ZnAl4As4Te in R3m / PBEsol / hole mass (harmonic mean over directions) 0.281 m_e / shear modulus (Hill average) 35.67 GPa / Young's modulus (Hill average) 90.96 GPa / elastic constant C11 122.4 GPa / elastic constant C12 43.51 GPa
CCl4 in I-42m / LDA+SOC (remark: doubtful) / hole mass (harmonic mean over directions) 3.102 m_e
InScAl2N4 in P3m1 / PBEsol / hole mass (harmonic mean over directions) 0.578 m_e / shear modulus (Hill average) 63.15 GPa / Young's modulus (Hill average) 168.0 GPa / elastic constant C11 266.8 GPa / elastic constant C12 112.7 GPa
Ag3PS4 in Pmn21, -2.4% uniaxial strain along [010] / PBEsol+D3 / hole mass (harmonic mean over directions) 0.796 m_e
rhombohedral LaAlO3 in R-3c, +3.6% shear strain between [1-100] and [11-20] / PBEsol (remark: doubtful) / hole mass (harmonic mean over directions) 1.464 m_e
C26H10F4S4 in P2_1/c, at 1 GPa / LDA (remark: doubtful) / hole mass (harmonic mean over directions) 4.394 m_e
CsKSe in P4/nmm / optB88-vdW / hole mass (harmonic mean over directions) 1.524 m_e
C13H10N4O5 in C2, at 1 GPa / rVV10 (remark: doubtful) / hole mass (harmonic mean over directions) 2.809 m_e
BeZn2Se2Te in P3m1, +0.75% biaxial strain in the (10-10) plane / GLLB-SC / hole mass (harmonic mean over directions) 0.329 m_e
La2TiN2S2 in I4/mmm / LDA (remark: doubtful: the gap is so narrow that the bands may be inverted) / hole mass (harmonic mean over directions) 0.234 m_e
orthorhombic ZnGeN2, +1% uniaxial strain along [001] / PBEsol / hole mass (harmonic mean over directions) 0.490 m_e / energy relative to the unstrained cell 1.122 meV/atom / uniaxial stress, positive in tension 3.315 GPa
C4H5N3Te in P-1 / GLLB-SC / hole mass (harmonic mean over directions) 2.574 m_e
Ba3ZnS4 in R-3c / SG4 / hole mass (harmonic mean over directions) 0.615 m_e
C16H11N3 in P-1, at 2 GPa / rVV10 / hole mass (harmonic mean over directions) 1.664 m_e
PbAt2 in R-3m / rVV10 / hole mass (harmonic mean over directions) 0.388 m_e
KNaTl2Cl8 in I-4, -3% uniaxial strain along [100] / r2SCAN (remark: doubtful) / hole mass (harmonic mean over directions) 1.952 m_e
SbNO in I2_12_12_1, -3% uniaxial strain along [001] / PBEsol / hole mass (harmonic mean over directions) 2.589 m_e / energy relative to the unstrained cell 0.723 meV/atom / uniaxial stress, positive in tension -0.381 GPa
RbLi2BrCl2 in Immm / N12-SX (remark: doubtful) / hole mass (harmonic mean over directions) 1.517 m_e
AlAsSiS in P3m1, +0.5% biaxial strain in the (0001) plane / r2SCAN+D3(BJ) / hole mass (harmonic mean over directions) 0.489 m_e / median energy of the optical transitions 5.139 eV / energy relative to the unstrained cell 0.537 meV/atom / mean in-plane stress, positive in tension 0.790 GPa
Mg3ZnSeTe3 in P3m1 / PBEsol / hole mass (harmonic mean over directions) 0.356 m_e / median energy of the optical transitions 4.849 eV
CsKLiSb in P2_1/m / mBEEF / hole mass (harmonic mean over directions) 1.980 m_e
PdPtSe2O6 in P-1, -3% uniaxial strain along [001] / rSCAN / hole mass (harmonic mean over directions) 1.950 m_e
Sc2Ga4AlInO12 in C2, +2% uniaxial strain along [100] / optB86b-vdW (remark: doubtful) / hole mass (harmonic mean over directions) 2.367 m_e
Cu3AgZn2Si2Se8 in C2 / r2SCAN / hole mass (harmonic mean over directions) 0.317 m_e
ZnAs2F12 in P-1, at 1.5 GPa / rev-vdW-DF2 (remark: doubtful) / hole mass (harmonic mean over directions) 4.404 m_e
LaYAl2O6 in Imm2, at 3 GPa / vdW-DF-cx (remark: doubtful) / hole mass (harmonic mean over directions) 1.044 m_e
K3Au2Br5 in I4/mmm / r2SCAN (remark: doubtful: the gap is so narrow that the bands may be inverted) / hole mass (harmonic mean over directions) 1.777 m_e
GeSb2Te4, two-dimensional structure, -2% uniaxial strain along a shortest lattice vector / PBEsol / hole mass (harmonic mean over directions) 0.227 m_e / energy relative to the unstrained cell 2.709 meV/atom / uniaxial stress, positive in tension -1.878 N/m
C14H8N2Se3 in Pca2_1, at 2 GPa / MS0 / hole mass (harmonic mean over directions) 4.225 m_e
pyrite-type GeN2, -2% uniaxial strain along [111] / PBEsol (remark: doubtful) / hole mass (harmonic mean over directions) 0.487 m_e
ZnV2O6 in Amm2 / OFR2 (remark: doubtful) / hole mass (harmonic mean over directions) 1.670 m_e
CsBaP in P4/nmm / r2SCAN (remark: doubtful) / hole mass (harmonic mean over directions) 1.140 m_e